alpha-Al2O3 (space group #167), substitutional osmium on the aluminum site, charge +2, spin 3/2, about C3 symmetry, nucleus: Al with 6 O at 1.82 to 2.03 Å, 3.6 Å from the atom with the most spin, mean of 3 alike by PBEsol on HSE06 geometries (remark: the isotropic part lacks core polarization) => isotropic hyperfine parameter a for ²⁷Al 3.32 MHz, ²⁷Al anisotropic hyperfine constant b (A∥ = a + 2b) 0.74 MHz